| compound | case | theory | remark | log10 of the rate of passing over the activation barrier in s⁻¹ per available site, gas reactant at 1 Torr, 150 °C | log10 of the rate of passing over the activation barrier in s⁻¹ per available site, gas reactant at 1 Torr, 250 °C | log10 of the rate of passing over the activation barrier in s⁻¹ per available site, gas reactant at 1 Torr, 350 °C | log10 of the rate coefficient in s⁻¹ for crossing the activation barrier from the adsorbed state, 150 °C | log10 of the rate coefficient in s⁻¹ for crossing the activation barrier from the adsorbed state, 250 °C | log10 of the rate coefficient in s⁻¹ for crossing the activation barrier from the adsorbed state, 350 °C |
|---|---|---|---|---|---|---|---|---|---|
| HfF4(100) | ligand transfer F* + HI → I* + HF, which hands I to a top Hf atom (originally bonded to 6 F), 1.52 nm² cell | transition-state theory on HSE06-D3(BJ)//r²SCAN+rVV10 | r2SCAN+rVV10 missed its lab check on barriers; a lower path may exist; the products lie above the transition state | 0.7 | 1.0 | 1.2 | 4.4 | 5.9 | 6.9 |